Calculated properties

interstitial hydrogen in amorphous indium gallium zinc oxide (In:Ga:Zn = 2:1:2), 161-atom sample no. 4 by HSE06 (relaxed in HSE06) (remark: a learned potential made the glass; not checked against measurements; the RPA puts such levels lower in energy; corrected for the glass's own relaxation) -> energy below the CB edge at which the formation energies of the most stable +1 site and the most stable -1 site cross (hydride only for charge -1) -1.11 eV, trap depth below E$_{C}$ of the (+1/-1) level, with the energetically preferred site taken for each charge -0.75 eV
5-layer stack of WSe2 in AbA BcB CaC AcA BaB stacking, sites lettered from the bottom, anions in capitals by optB86b-vdW (remark: not checked against measurements) -> fixed lattice constant (a = a$_{monolayer}$) 3.297 Å, binding energy per interface between layers 24.99 meV/Å^2, change in electrostatic potential from the bottom vacuum to the top vacuum -50.9 mV, out-of-plane 2D polarization (positive upward) -0.451 pC/m
polar orthorhombic (Pca21) HfO2 with Si on 12.5% of the cation sites, with the dopants filling adjacent cation planes in turn, normal to the polar phase's a axis, stress-free, Hf28Si4O64 cell, single domain, axis 1 the long one and 3 along the polarization as counted from fluorite by HSE (remark: not checked against measurements) -> piezoelectric coefficient e$_{33}$ -1.13 C m⁻², piezoelectric coefficient e$_{31}$ -1.81 C m⁻², piezoelectric coefficient e$_{32}$ -1.17 C m⁻², piezoelectric coefficient e$_{15}$ -0.30 C m⁻², piezoelectric coefficient e$_{24}$ 0.66 C m⁻²
amorphous HfO2 with 6.7 OH per nm², reaction O-[C4H12NSi]* + Ru(EtCp)2 → O-Ru(EtCp)* + [C4H12NSi]EtCp (Ru(EtCp)2 = bis(ethylcyclopentadienyl)ruthenium) at a full inhibitor layer of bis(dimethylamino)dimethylsilane (bound by SiMe2(NMe2)2 + H* → SiC4H12N* + C2H7N; 1.7 per nm²), 1.19 nm² cell, gas at 10 Pa by transition-state theory on r²SCAN+rVV10 (remark: not checked against measurements; from a constrained structure, not a true saddle; one patch of a glass that a learned potential made; the final products' energy is unknown; with estimated vibrations) -> log₁₀ of the net reaction rate per surface site (s⁻¹) at 150 °C, side reactions ignored -56.2, log₁₀ of the net reaction rate per surface site (s⁻¹) at 250 °C, side reactions ignored -45.8, log₁₀ of the net reaction rate per surface site (s⁻¹) at 350 °C, side reactions ignored -38.7
V_O with added N near the a-SiO$_{2}$/a-InGaZnO$_{4}$ interface, 3.3 Å into the amorphous InGaZnO4 from interface 1 by TASK (remark: one site in one model; includes a wider rearrangement of the stack; its depth differs with its charge; the same calculation in HSE06 missed its lab check) -> (+1/-1) charge transition level above the a-InGaZnO$_{4}$ VBM 1.10 eV
Pb [Fm$\bar{3}$m], (223) surface, unreconstructed, vicinal to (111) by RPBE on rescaled PBEsol geometries (remark: not checked against measurements) -> electron work function 3.60 eV; vs expt.: Pb (Fm-3m): work function = 4 eV (photoelectric)
adsorbate-free Ru(0001), band of the antisymmetric N-C stretch of CH3 bonded to N (mixed with the skeletal bend at Hf bonded to three N and three Ru; one mode per cell) at the reacting site after the step Hf(NMe2)4 → Hf(NMe2)3* + NMe2*, 1.0 nm² cell by rev-vdW-DF2 (remark: not checked against measurements; the product may have lower forms) -> IR intensity per cell with the field normal to the surface 4.4 km/mol
amorphous InGaZnO4, In atom (bonded to 5 O; 3.28 Å from the defect) at interstitial H (charge -1; as a hydroxyl; nearest metals Zn at 2.4 Å, In at 2.6 Å, In at 2.6 Å, Zn at 2.8 Å and In at 3.2 Å) by r²SCAN (remark: such values missed their lab check, which had only other elements; a learned potential made the glass; it may ionize in a larger cell; metals trap two of the electrons, and in HSE06 such forms are almost never as stable as charge +1; includes a lasting rearrangement of the glass) -> ¹¹⁵In quadrupolar coupling constant C_Q -108 MHz, electric-field-gradient (EFG) asymmetry η 0.73
Si–O bond cleavage by H2O in the zirconium silicate cluster Si(OH)$_{3}$-OZr(OH)$_{3}$ in aqueous solution, 3 further explicit waters, in pure water, associative path by r²SCAN-D4/SMD//B3LYP-D4 (remark: this method missed its lab check; the change with temperature is unreliable; the metal has fewer neighbors than in many solids, so may react far more easily than its film; the metal may hold too few waters; forms with a further bridge, which can be much lower, were left out) -> log10(k$_{Eyring}$/s⁻¹) per bond at 80 °C in pure water 2.0, log10(k$_{Eyring}$/s⁻¹) per bond at 160 °C in pure water 3.7
MoSi2 [I4/mmm], Ru migration by the interstitial mechanism by r²SCAN -> Bader charge of Ru in the lowest-energy configuration -2.65 e, local magnetic moment on Ru in the most stable configuration 0.0 μ_B, relaxation volume Ω$_{rel}$ of the lowest-energy state 26.9 Å3, shortest Ru-Si distance in the lowest-energy state 2.15 Å, shortest Ru-Mo distance in the lowest-energy state 2.66 Å
amorphous InZnO_x (In/Zn = 2/1), Zn atom (neighbours O at 2.04, 2.10, 2.14 and 2.16 Å; H at 1.70 Å; nearest metal Zn at 2.76 Å; 1.7 Å from the defect) at an O vacancy holding one H (charge 0; as H on metal; the missing O was bonded to 2 In and 1 Zn; nearest metals In at 2.0 Å, In at 2.0 Å, Zn at 3.0 Å, Zn at 3.3 Å and In at 3.7 Å) by LAK on r²SCAN geometries (remark: a learned potential made the glass; it may ionize in a larger cell; this form is never the stable one in HSE06) -> s-orbital spin population in the atom's PAW sphere 0.004 electrons, atomic p spin population (PAW sphere) 0.006 electrons, d component of the site-projected spin magnetisation (PAW sphere) 0.002 electrons
Nb_Ti in free-standing monolayer TiS$_{3}$ by rev-vdW-DF2 (remark: such values missed their lab check) -> (+/0) CTL above the VBM -0.06 eV, (+/0) CTL below the CBM 0.36 eV, position of the +1/0 defect transition level relative to E$_{vac}$ -5.64 eV
CHCHC(CHC)CHC(a) → CCHC(CHC)CHC(a) + H(a) on the Ni(111) facet by harmonic transition-state theory on rev-vdW-DF2 (remark: this method missed its lab check on barriers) -> log10 of the forward rate coefficient in s⁻¹ at 200 °C 7.9, log10 of the forward rate coefficient in s⁻¹ at 300 °C 8.8, log10 of the forward rate coefficient in s⁻¹ at 400 °C 9.5, log10 of the site-normalized backward rate constant in s⁻¹ at unit coverages, 300 °C 8.1
the gas-phase ion-pair formation e⁻ + AsFCl → AsCl⁺ + F⁻ + e⁻ by CCSD(T)//ωB97X-D3(BJ) (remark: not checked against measurements) -> thermodynamic threshold energy at 0 K 9.94 eV
reaction Rh(EtCp)(cod)(g) + 39/2 H2(g) → Rh(s) + 15 CH4(g), cod: 1,5-cyclooctadiene by r²SCAN+rVV10//rev-vdW-DF2 (remark: this method missed its lab check, putting depositions too far uphill) -> electronic energy of reaction -16.86 eV, Gibbs free energy of reaction at 200 °C and 1 bar partial pressure of each gas -12.12 eV, Gibbs free energy of reaction at 300 °C and 1 bar partial pressure of each gas -11.71 eV, Gibbs free energy of reaction at 400 °C and 1 bar partial pressure of each gas -11.22 eV
amorphous InGaZnO_x (In/Ga/Zn molar ratio 5/1/6), In atom (bonded to 6 O; 3.77 Å from the defect) at interstitial H (charge -1; as H on metal; nearest metals Zn at 1.7 Å, Zn at 1.8 Å, In at 2.6 Å, In at 2.9 Å and Ga at 3.0 Å) by LAK on r²SCAN geometries (remark: such values missed their lab check, which had only other elements; a learned potential made the glass; usually not the lowest form at this charge) -> ¹¹⁵In quadrupolar coupling constant C_Q -402 MHz
threefold-coordinated Si atom with one dangling bond and three O neighbours, near the interface between SiO$_{2}$ and Si(111), 4.8 Å into the amorphous SiO2 from interface 2, total charge 0, reaction: Si• + H2 → Si-H + H by HISS + transition-state theory with a kT/h prefactor (remark: one path at one site in one model; the same calculation in HSE06 missed its lab check) -> log10 k$_{f}$ (k$_{f}$ in s⁻¹, ZPE-corrected) at 125 °C 9.8, log10 k$_{f}$ (k$_{f}$ in s⁻¹, ZPE-corrected) at 400 °C 11.3, log10 k_−1 (k_−1 in s⁻¹, reverse step, ZPE-corrected) at 125 °C 9.4, log10 k_−1 (k_−1 in s⁻¹, reverse step, ZPE-corrected) at 400 °C 11.1
gaseous Ag(C2H4), name: (ethylene)silver by ωB97X-D3(BJ) -> centre-to-ligand Ag–C distance 2.838 Å
gas-phase dissociation Pd(allyl)(OH) → Pd(allyl) + OH by r²SCAN-D4//ωB97X-D3(BJ) (remark: not checked against measurements) -> bond dissociation energy (BDE) at 0 K 3.59 eV
amorphous SiO$_{2}$ surface with an OH density of 4.1 nm⁻², reaction O-H* + MoO2Cl2 → O-MoO2Cl* + HCl at a full inhibitor layer of ethanol (bound by EtOH + OH* → C2H5O* + H2O; 3.4 per nm²), 1.45 nm² cell, gas at 10 Pa by transition-state theory on optB88-vdW//r²SCAN+rVV10 (remark: not checked against measurements; one patch of a glass that a learned potential made; the slab has a lower form; with estimated vibrations) -> log₁₀ of the net reaction rate per surface site (s⁻¹) at 250 °C, side reactions ignored -6.2, log₁₀ of the net reaction rate per surface site (s⁻¹) at 400 °C, side reactions ignored -5.1, log₁₀ of the net reaction rate per surface site (s⁻¹) at 550 °C, side reactions ignored -4.3
beta-Si3N4 [P63/m], interstitial Ag, net spin 0 μB at charge +1 and 1 μB at charge 0 by r²SCAN (remark: from an extrapolated curve; such barriers missed their lab check, and real ones can be far lower) -> classical activation energy for electron capture at charge +1, from the CC diagram 0.06 eV
bare Ru(0001) versus methylated amorphous SiO2 (a model of SiOCH), with 2.8 Si-CH3 and 1.4 OH per nm², initial uptake of bis(ethylcyclopentadienyl)ruthenium after the inhibitor aniline (100 Pa; a full layer wherever it stays), precursor at 10 Pa by transition-state theory on r²SCAN+rVV10 (no better than guessing on published processes) (remark: this method missed its lab check on sticking probabilities; first steps on ideal surfaces, not a film's selectivity; one patch of a glass that a learned potential made; the limits are for a further step that takes 1 s or no time; the slab may have a lower form; this approach missed its lab check on selectivity; uptake on Ru(0001) may be too high; uptake on SiOCH is rough) -> lower bound on the base-10 logarithm of the uptake rate on Ru(0001) relative to SiOCH at 150 °C 18.8, maximum log10 ratio of uptake rates, Ru(0001) over SiOCH, at 150 °C (upper bound) 22.8
an O vacancy with added N near the interface of amorphous Al2O3 on amorphous InGaZnO4, 0.4 Å into the amorphous Al2O3 from interface 2 by HISS (remark: one site in one model; includes a wider rearrangement of the stack; the same calculation in HSE06 missed its lab check) -> (+2/-1) charge transition level above the a-InGaZnO$_{4}$ VBM 2.59 eV
the gas-phase dissociative electron attachment e⁻ + SnMeBr3 → SnMeBr2 + Br⁻ by PBE0-D3(BJ)//ωB97X-D3(BJ) (remark: not checked against measurements) -> thermodynamic threshold energy at 0 K -0.09 eV
OCCHCO* on Co(0001) by rev-vdW-DF2 -> shortest O-Co distance (adsorbate O, surface Co) 1.98 Å, shortest C-Co distance (adsorbate C, surface Co) 1.92 Å, d(O–C) in the adsorbate 1.30 Å, r$_{max}$(C–C), adsorbate-internal bonds 1.43 Å, d(C–H) in the adsorbate 1.10 Å
thermal ALD of TiAl on Al-terminated γ-TiAl(110) from Ti(N(CH3)2)4, then AlH(CH3)2, doses: 10 Pa for 2 s then 100 Pa for 10 s, with 5 s purges by a mean-field microkinetic model on r²SCAN+rVV10//rev-vdW-DF2 (worse than guessing on published processes) (remark: this model missed its lab check; the model has no sink for the precursor's carbon, so any that stays limits growth; some by-products' volatility is assumed; saturation is unsure, as dense layers rebuild the surface; the slab's lower magnetic state isn't used; the cycles deposit an excess of the co-reactant's metal, with solid AlN favoured; the co-reactant alone keeps depositing its own metal) -> net number of Al atoms deposited per unit area per cycle at 400 °C 600 atoms/nm², net number of Ti atoms deposited per unit area per cycle at 400 °C 0.046 atoms/nm²
P63mc 4H-SiC with 2.78% B occupancy of the Si sublattice (1.3×10²¹ cm⁻³), periodic array of neutral dopants, site beside 4 C (hexagonal), at the undoped r2SCAN lattice, site symmetry 3m, no spin-orbit coupling by r²SCAN (remark: not checked against measurements; another form is close in energy, and other methods may prefer it) -> ΔE$_{VBM}$ (doped minus undoped, host cores aligned) 0.157 eV, spectral weight P$_{Km}$(k) of the valence band edge state 93 %, B character of the VBM 1.7 %, CBM energy of the doped crystal relative to the pristine CBM, after alignment at the host cores 0.111 eV, fraction of spectral weight preserved at the conduction band edge 99 %, projection of the CBM state onto B 0.2 %
TiBr$_{4}$ on H-terminated Si$_{0.5}$Ge$_{0.5}$(100)-(2×1), with one H per dimer atom, coverage 0.82 per nm², intact by r²SCAN+rVV10 (remark: one random arrangement of the alloy) -> deformation energy of the surface 0.01 eV, distortion energy of the adsorbate, E$_{dist}$,ads 0.01 eV, interaction energy of the strained adsorbate and surface in the distortion/interaction analysis -0.44 eV, adsorption energy contribution from nonlocal vdW correlation -0.33 eV, change in vibrational zero-point energy (ZPE) due to adsorption 0.01 eV, highest harmonic ν̃ of the adsorbate 392 1/cm
tetragonal P42/nmc ZrO$_{2}$ co-doped with La on 12.5% of cation sites and F on 6.25% of anion sites, stress-free, one quasi-random Zr28La4O60F4 cell by GGA-PBEsol (remark: not checked against measurements; the tetragonal cell is distorted, and is tetragonal only on average) -> shortest edge length of the pseudo-cubic unit cell 5.166 Å, intermediate pseudocubic lattice parameter 5.168 Å, length of the longest pseudocubic cell edge 5.231 Å
adsorbed indium cluster of 4 atoms on the clean Ti-terminated TiN(111) surface, lowest form found, unreacted with the surface by r²SCAN+rVV10 (remark: this method missed its lab check; a larger cell may hold a lower, longer shape; the slab's magnetism may be an artefact) -> average adatom–adatom binding energy per atom of the cluster, isolated-adatom reference (positive = attractive) 0.28 eV, E_(N−1) + E$_{1}$ − E$_{N}$ (adsorbed clusters and isolated adatom) 0.52 eV, E$_{bind}$ per atom, free-atom reference (positive = stable) 3.55 eV, fragmentation energy into adsorbed clusters of 2 and 2 atoms 0.73 eV
monoclinic ZrO$_{2}$ [P2$_{1}$/c], H–Si defect pair (H$_{\mathrm{i}}$–Si$_{\mathrm{Zr}}$), charge +1, atom: Si with 4 O at 1.62 to 1.69 Å, part of the defect by HSE06 ΔSCF on r²SCAN geometries (remark: such values missed their lab check; the frozen core may make Si's shifts 10 to 20% too large) -> ΔE$_{B}$(Si 2p) relative to Si_Zr (q = 0) -0.12 eV
2H-phase WS$_{2}$ (P63/mmc) with 6.25% substitution of As for S (dopant density 2.3×10²¹ cm⁻³), bulk layered crystal, periodic array of neutral dopants, at the undoped r2SCAN+rVV10 lattice, no spin-orbit coupling by HSE06 on r²SCAN+rVV10 geometries (remark: not checked against measurements) -> energy of the conduction valley at 0.25 of the way from K to H relative to the band edge (undoped host) 0.125 eV, change on doping in the energy of the conduction valley at 0.25 of the way from K to H relative to the band edge 0.060 eV